Computed values

- TiSn2Te6 in R-3, R3 order with 33% unlike pairs: PET-OMat-S (machine-learned potential) (remark: doubtful: it includes the strain energy of another functional's geometry) formation energy -0.28 eV per atom
- V₅MoFe₄ in P4/mmm: rVV10 Poisson's ratio (Hill average) 0.342, longitudinal speed of sound in a polycrystal 6.360 km/s, transverse speed of sound in a polycrystal 3.119 km/s, elastic Debye temperature 447.8 K
- SbSeBr in P3m1, P3m1 atomic arrangement with 25% mixed pairs: HSE06+D3(BJ) (remark: doubtful: it includes the strain energy of another functional's geometry) formation energy -0.33 eV per atom
- CaAg₂Si₂ in I4/mmm, under biaxial strain of -2.4% in the (100) plane: SevenNet-0 (machine-learned potential) volume 19.1 Å³ per atom
- Ga₄Al₃InAs₆Sb₂ in Cm: HSE06 hybrid DFT lattice constant a 14.32 Å, lattice constant b 8.274 Å, lattice constant c 8.272 Å, density 4.839 g/cm³, mean distance to the nearest neighbour 2.506 Å, β of the conventional cell 125.2 °
- CuMnOF₃ in P2₁: PBE+U formation energy -2.08 eV per atom
- delafossite AgInO₂ in R3̄m: SevenNet-l3i5 (machine-learned potential) bulk modulus 111 GPa
- Y₅AuIn₄ in P4/mmm: r2SCAN meta-GGA density of states within about 0.2 eV of the Fermi level 0.590 states/eV per atom
- RuNi₂Ga in P4/mmm, lattice parameters set to FeNi₂Ga values: r2SCAN meta-GGA density of states within about 0.2 eV of the Fermi level 0.841 states/eV per atom, mean Fermi velocity 2.999 10⁵ m/s, spin polarisation near the Fermi level -38.23 %
- Ta₄Mo₃ in P6/mmm: DFT (PBEsol) elastic constant C33 378.4 GPa, elastic constant C44 43.17 GPa, Poisson's ratio (Hill average) 0.376, longitudinal speed of sound in a polycrystal 4.740 km/s, transverse speed of sound in a polycrystal 2.111 km/s, elastic Debye temperature 275.3 K
- Ag2Te2S in C2/m: PET-OMat-S (machine-learned potential) bulk modulus 41 GPa
- ScAuAg in P4/mmm: TM formation energy -0.52 eV per atom
- Ti2Br5Cl in Amm2: rVV10 formation energy -1.57 eV per atom
- CuCNSe in P6₃mc: DFT (PBEsol) bulk modulus 48 GPa
- Li₂BaCrO₄ in I4̄2m: OFR2 volume 12.8 Å³ per atom
- Rb₂Na₂Pb₄SbAs₃ in Cm, under biaxial strain of -1% in the (001) plane: MS0 computed band gap 0.38 eV
- Pd₃Ni₂AgIn₂ in R3m: SevenNet-0 (machine-learned potential) (remark: without LO-TO splitting) highest zone-center phonon frequency 174 cm⁻¹
- Ca₃CoC₄ in C2/m: SevenNet-0 (machine-learned potential) (remark: doubtful: it relaxed to a cell whose proportions differ from the given one's by over 8%) bulk modulus 63 GPa
- BaCaTi₂O₆ in Pmm2, lattice parameters set to BaSrTi₂O₆ values: MACE-MPA-0+D3(BJ) (machine-learned potential) (remark: without LO-TO splitting) highest zone-center phonon frequency 785 cm⁻¹
- Mn₂FeNi₃ in P4/mmm: DFT (PBEsol) volume 10.6 Å³ per atom
- Pt₂Pb₅ in R3̄m: r2SCAN meta-GGA density of states within about 0.2 eV of the Fermi level 0.484 states/eV per atom, shear modulus (Hill average) 15.44 GPa, Young's modulus (Hill average) 42.99 GPa, elastic constant C11 90.57 GPa, elastic constant C12 57.06 GPa, elastic constant C13 59.55 GPa
- SiS3 in P21/m, at 1.5 GPa: DFT-LDA volume 16.5 Å³ per atom
- KZnCoH₆ in P312: r2SCAN meta-GGA formation energy -0.16 eV per atom
- Zr2TiVS8 in P-3m1, at 1 GPa: r2SCAN+D3(BJ)+SOC net magnetic moment 0.08 μB per atom
- MnCu₂B₄ in Immm: SCAN+rVV10 (remark: doubtful: it includes the strain energy of another functional's geometry) formation energy 0.06 eV per atom
- C₆H₅FN₂ in P1̄: PET-MAD-S 1.6+D3(BJ) (machine-learned potential) volume 10.0 Å³ per atom
- WNi₂ in Cmcm: MS-PBEl density of states within about 0.2 eV of the Fermi level 0.731 states/eV per atom
- Ca₂Si₃O₈ in C2/m, (001) in-plane biaxial strain of +1%, no out-of-plane cell relaxation: r2SCAN meta-GGA median energy of the optical transitions 12.96 eV, energy relative to the unstrained cell 1.935 meV/atom, mean in-plane stress, positive in tension 3.439 GPa
- Co₄Pt₃Ni₃ in P3m1: rVV10 net magnetic moment 0.98 μB per atom
- MgSnTe2 in P4/nmm: SOGGA (remark: without LO-TO splitting) highest zone-center phonon frequency 239 cm⁻¹
- CaAuBi in P6₃/mmc: SevenNet-0 (machine-learned potential) (remark: without LO-TO splitting) highest zone-center phonon frequency 120 cm⁻¹
- Hf2Pt2GaBi in P-4m2: r2SCAN meta-GGA elastic Debye temperature 257.2 K